We ran r2SCAN with HSE06 band edges on ErZn12 on SiGe(110) (remark: this method failed its lab check; 4f levels left out) and found that its n-type Schottky barrier height is 0.63 eV and its p-type Schottky barrier height is 0.41 eV.
We ran r2SCAN+rVV10 with HSE06 band edges on Ru(0001) on top of corundum-structured Al2O3(0001) and found that its n-type Schottky barrier height is 5.38 eV.